DFT results

| crystal | symmetry | system | functional | remark | distance from the F atom to its nearest neighbour, Hf (charge 0) [Å] | displacement of the F atom from the lattice site (charge 0) [Å] | distance from the F atom to its nearest neighbour, Hf (charge -1) [Å] | displacement of the F atom from the lattice site (charge -1) [Å] |
|---|---|---|---|---|---|---|---|---|
| monoclinic HfO2 | P21/c | F on O's site, on the 4e site with 3 Hf + 1 O neighbours at a mean 2.19 Å | r²SCAN | this charge state isn't settled | 2.18 | 0.06 | 2.11 | 0.20 |